Calculated properties

cubic ruthenium (Ru) in Fm$\bar{3}$m, As substituting for Ru at the (111) coherent twin boundary by PBEsol on r2SCAN geometries (remark: not checked against measurements; the reference site may not be converged) -> E$_{seg}$ at the site nearest the fault plane, negative for binding 0.185 eV, segregation energy at the lowest-energy site near the fault (negative = bound) -0.012 eV
cubic molybdenum (Mo) in Im$\bar{3}$m, substitutional Pd on the Mo site at the maximum of the generalized stacking fault energy (GSFE) curve for 1/2[11$\bar{1}$] slip on the (112) plane by PBEsol on r2SCAN geometries (remark: not checked against measurements) -> E$_{seg}$ at the site nearest the fault plane, negative for binding -0.990 eV
cubic scandium trialuminide (Al$_{3}$Sc) in Pm$\bar{3}$m, manganese on the scandium sublattice at an SISF on (111), with a shift of 1/3[-1-12] by RPBE on r2SCAN geometries (remark: not checked against measurements; the reference site may not be converged) -> E$_{seg}$ at the site nearest the fault plane, negative for binding -0.157 eV
cubic silicon (Si) in Fd$\bar{3}$m, interstitial Cu at the (111) extrinsic stacking fault, charge +1 by r2SCAN (VASP) (remark: not checked against measurements; the reference site may not be converged) -> E$_{seg}$ at the lowest-energy site in or beside the fault (negative means bound) -0.048 eV
hexagonal osmium (Os) in P6$_{3}$/mmc, substitutional Ti solute on the Os site at the (0001) deformation fault (I2) by RPBE on r2SCAN geometries (remark: not checked against measurements) -> E$_{seg}$ at the site nearest the fault plane, negative for binding -0.288 eV
Ir in Fm-3m, Sb on Ir's site at the coherent twin boundary on (111) by RPBE on r2SCAN geometries (remark: not checked against measurements) -> E$_{seg}$ at the site nearest the fault plane, negative for binding -0.080 eV, segregation energy at the lowest-energy site near the fault (negative = bound) -0.094 eV
AlN in P63mc, Sn on N's site at the I2 stacking fault on (0001), charge -1 by r²SCAN (remark: not checked against measurements) -> dopant segregation energy at the site closest to the fault plane, taken from the side of the polar fault with the lower dopant energy, negative values meaning segregation is favored -0.137 eV, dopant segregation energy at the most favorable site near the fault, taken from the side of the polar fault with the lower dopant energy, negative values meaning segregation is favored -0.173 eV
cubic rhodium (Rh) in Fm$\bar{3}$m, substitutional Ge on the Rh site at the maximum of the generalized stacking fault energy (GSFE) curve for 1/6[11$\bar{2}$] slip on the (111) plane by RPBE on r2SCAN geometries (remark: not checked against measurements) -> E$_{seg}$ at the site nearest the fault plane, negative for binding -0.146 eV
hexagonal silicon carbide (SiC) in P6$_{3}$mc, one Sb atom replacing one Si atom at the (4,2)-type single Shockley SF on (0001), 6H polytype, Zhdanov numbers counted towards the Si face, charge +1 by r²SCAN (remark: not checked against measurements) -> dopant segregation energy at the site closest to the fault plane, taken from the side of the polar fault with the lower dopant energy, negative values meaning segregation is favored 0.058 eV, dopant segregation energy at the most favorable site near the fault, taken from the side of the polar fault with the lower dopant energy, negative values meaning segregation is favored 0.007 eV
Cu in Fm-3m, Ca on Cu's site at the intrinsic stacking fault on (111) by r²SCAN (remark: not checked against measurements) -> E$_{seg}$ at the site nearest the fault plane, negative for binding -0.081 eV
substitutional Hf on the Si site 0.6 Å below the Ni-terminated δ-Ni$_{2}$Si(100) surface, axes b < a < c by r2SCAN+rVV10 on rescaled rev-vdW-DF2 geometries (remark: the same calculation in rev-vdW-DF2 missed its lab check on pure metals; reference state: metastable, as a structure with a displaced host atom lies lower) -> segregation energy relative to the equivalent site 3.5 Å below the surface (negative if this site is favored) -0.03 eV
GaAs in F-43m, As vacancy at the coherent twin boundary on (111), a rotation twin, charge +1 by r2SCAN (VASP) (remark: not checked against measurements; uncertain by about 0.005 eV from the potential step across the fault) -> dopant segregation energy at the site closest to the fault plane, taken from the side of the polar fault with the lower dopant energy, negative values meaning segregation is favored -0.042 eV, dopant segregation energy at the most favorable site near the fault, taken from the side of the polar fault with the lower dopant energy, negative values meaning segregation is favored -0.050 eV